Computed values

ordered Sn0.6Si0.4 (Imm2, no. 44), -0.5% axial strain in the [010] direction / DFT-r2SCAN / volume per atom 28.6 Å3/atom
Hf3TiN4 (Pmmm) / DFT-PBEsol / E_form -1.87 eV/atom
tetragonal Fe2B (I4/mcm) / SevenNet-l3i5 (machine-learned potential) / lowest optical-branch frequency at the BZ center (negative for an imaginary mode) -25.91 cm⁻¹
AsGe4Sb3Sr2 (Cm, no. 8) / DFT-r2SCAN / volume per atom 27.5 Å3/atom